First-principles data

KVWCl6 (P1) | HSE06 hybrid DFT | formation energy per atom -1.5 eV per atom
Pd2VGa (I4/mmm) | r2SCAN meta-GGA | formation energy per atom -0.5 eV per atom
Zn2AlSn5 (P-1) | r2SCAN meta-GGA | formation energy per atom 0.0 eV per atom
Cs2NiMnCl6 (P4/mmm) | r²SCAN+U+rVV10 | formation energy per atom -1.8 eV per atom
KAg2SI (Fmm2) | r²SCAN+rVV10 | formation energy per atom -0.6 eV per atom
PtI3Cl (Cc) | r2SCAN meta-GGA | formation energy per atom -0.3 eV per atom
CsLiMoO4 (lithium cesium molybdate) (F-43m) | r²SCAN0 | formation energy per atom -2.3 eV per atom
Rb3(BF4)(BH4)2 (Imm2) | r²SCAN+D3 | formation energy per atom -1.4 eV per atom